First-principles data

α-quartz SiO2(0001) with 9.7 geminal silanols per nm², reaction O-H* + HfCl4 → O-HfCl3* + HCl (first ligand exchange), 1.44 nm² cell; r2SCAN+rVV10 (remark: not checked against measurements); ΔE_ads before reaction (negative if bound): -1.20 eV; reaction energy after desorption of the gaseous product, relative to the separated reactants: -0.32 eV; reaction energy for the lowest-energy site found, between separated reactants and separated products: -0.64 eV; E_rxn with the gaseous product still adsorbed, relative to the separated reactants: -0.76 eV; energy required to desorb the gaseous product: 0.44 eV
clean Si(001)-(2×1), reaction BCl3(g) → BCl2* + Cl* (dissociative adsorption; the two halves go to neighbouring atoms of two dimers in one row) at whichever two nearby dimer atoms give the lowest path (bare Si and bare Si), A = 2.36 nm² per surface cell; r2SCAN+rVV10 (remark: not checked against measurements); ΔE_ads before reaction (negative if bound): -1.13 eV; E(product, best site found) − E(separated reactants): -2.36 eV
hydroxylated monoclinic HfO2(001), with 7.6 bridging OH per nm², reaction O-H* + AlMe2(OiPr) → O-AlMe(OiPr)* + CH4 (first ligand exchange), in-plane supercell area of 1.06 nm²; rev-vdW-DF2//r2SCAN+rVV10 (remark: not checked against measurements); pre-reaction adsorption energy (negative = energetically favorable): -2.48 eV; ΔE from infinitely separated reactants to infinitely separated products: -2.43 eV; net energy change from isolated reactants to isolated products at the most favorable site examined: -4.00 eV; net energy change for adsorption plus surface reaction, starting from separated reactants and excluding product desorption: -2.60 eV; ΔE_des (gaseous product): 0.17 eV
amorphous Al2O3 with 7.2 OH per nm², reaction O-H* + SiMe3(NMe2) → O-SiMe3* + HNMe2 (first ligand exchange), 1.11 nm² cell; RPBE//r2SCAN+rVV10 (remark: not checked against measurements; one patch of a glass that a learned potential made); ΔE_ads before reaction (negative if bound): 0.48 eV; reaction energy after desorption of the gaseous product, relative to the separated reactants: -0.51 eV; reaction energy for the lowest-energy site found, between separated reactants and separated products: -0.68 eV; E_rxn with the gaseous product still adsorbed, relative to the separated reactants: -0.51 eV; energy required to desorb the gaseous product: 0.00 eV
H/Ge(110) at a coverage of one H on every top-layer Ge atom, etch step (*Ge)(*GeH)2GeH + HBr(g) → (*Ge)(*GeH)2GeBr + H2(g) (HBr replacing H), simulation cell of 1.36 nm²; r2SCAN+rVV10 (remark: not checked against measurements); energy of adsorption before reaction (negative = favourable): -0.16 eV; relative energy of the separated products (separated reactants = 0): -0.90 eV; energy of reaction from infinitely separated reactants to surface-bound products prior to desorption: -0.30 eV
(0001) face of β-Si₃N₄ bearing 6.0 NH₂ and 6.0 NH per 100 Å², reaction N-SiH2Cl* + NH2 → N-SiHCl* + NH3 (hydrogen abstraction by a radical; following N-H* + SiH2Cl2 → N-SiH2Cl* + HCl; the grafted Si is bonded to one NH of the surface), in-plane supercell area of 1.50 nm²; RPBE//r2SCAN+rVV10 (remark: not checked against measurements; no other adsorption site was searched); pre-reaction adsorption energy (negative = energetically favorable): -0.02 eV
otherwise H-covered Si(001)-2×1, reaction SnCl2(g) → SnCl2* (addition to dangling bonds; the Sn atom bridges the two sites) at the two atoms of one dimer (bare Ge and bare Ge), 2.36 nm² cell; RPBE//r2SCAN+rVV10 (remark: not checked against measurements; one of the step's bonds has already formed); pre-reaction adsorption energy (negative = energetically favorable): -0.15 eV
(0001) face of 4H-SiC with one hydrogen atom bonded to every surface silicon atom, etch step (*C)3SiH + I(g) → (*C)3Si• + HI(g) (I• taking H), simulation cell of 0.98 nm²; RPBE//r2SCAN+rVV10 (remark: not checked against measurements; on the hexagonally stacked one of this polytype's two terraces; without the halogen atom's spin-orbit coupling); energy of adsorption before reaction (negative = favourable): -0.08 eV; relative energy of the separated products (separated reactants = 0): 0.41 eV